Formula, System, Method, Ru-Ru bond length (min) [angstrom], max. Ru-Ru bond distance [angstrom], Interatomic distance of the Ru-O bond (substrate to adsorbate) [angstrom]
adsorbate-free Ru(0001), "surface Ru atom (bonded to 9 Ru, and to O of the adsorbate; level with the adsorbate-free surface's top heavy atom; one of 2 alike) beside intact adsorbed acetylacetone (enol), areal coverage of 0.99 per square nanometer", r2SCAN+rVV10, 2.57, 2.74, 2.21